| formula | system | functional | remark | result |
|---|---|---|---|---|
| layered hexagonal (held flat) AlN with B on 8.33% of the cation sites and Y on 8.33% of the cation sites | stress-free, one quasi-random Al40B4Y4N48 cell | r2SCAN | not checked against measurements | a-axis length 3.309 Å; lattice constant c 4.310 Å |
| anatase TiO2 with 1 C for Ti in 16 formula units | stress-free, space group P1, the ideal anatase cell's axes a ≤ b | PBEsol | not checked against measurements | unit-cell dimension a 3.766 Å; b-axis lattice constant 3.795 Å; lattice parameter c 9.522 Å; cell volume per formula unit 34.01 Å3; maximum absolute deviation of the lattice angles α, β, γ from 90° 0.8 ° |